DFT results

According to LAK, Pd3Ir3GeSi2 (P-6, hexagonal) has a volume of 15.0 Å^3/atom. At the DFT-PBEsol level, fcc Au shows a compression modulus of 175 GPa. In experiments on it, the bulk modulus is 180 GPa (fcc). At the rev-vdW-DF2 level, ZrPtGa2 (Cmcm, orthorhombic) shows a near-Fermi-level density of states (DOS, window half-width ≈ 0.4 eV) of 0.418 states/eV per atom. At the HSEsol level, NbIrCo4 (F-43m, cubic) shows a volume of 12.3 Å^3/atom. At the PET-OMAD-S+D3(BJ) (machine-learned potential) level, AgAlCl4 (I-4, tetragonal) (remark: doubtful: it relaxed to a cell whose proportions differ from the given one's by over 8%) shows a compression modulus of 14 GPa. According to DFT-PBEsol, BaLa2Hg3 (P4/mmm) has a volume of 30.2 Å^3/atom. According to LDA (VWN), Y2CuSn (P4/mmm, tetragonal) (constrained to the Y2AgSn lattice) has a near-Fermi-level density of states (DOS, window half-width ≈ 0.2 eV) of 0.944 states/eV per atom and an average Fermi velocity of 2.884 10⁵ m/s. At the DFT-PBEsol level, brownmillerite Sr2In2O5 (Ima2) (+1.6% uniaxial strain along [100], other dimensions held) shows a strain energy Es of 1.860 meV atom⁻¹ and a uniaxial stress σ (positive in tension) of 2.391 GPa. At the r2SCANh level, Ga2Al2As3Bi (Cmm2, orthorhombic) shows a calculated direct band gap of 0.858 eV. According to Stillinger-Weber (force field), CdHg5S4Te2 (P3m1) has a compression modulus of 55 GPa. At the DFT (r2SCAN) level, NaGaSSe (I212121, orthorhombic) (remark: without LO-TO splitting) shows a maximum zone-center phonon frequency (no LO-TO splitting) of 358 1/cm. At the r2SCAN+rVV10 level, ScCo3B2 (P6/mmm, hexagonal) (uniaxial [11-20] strain of +1%) shows a near-Fermi-level density of states (DOS, window half-width ≈ 0.2 eV) of 0.502 states/eV per atom, a strain energy Es of 0.952 meV atom⁻¹ and a uniaxial stress σ (positive in tension) of 3.014 GPa.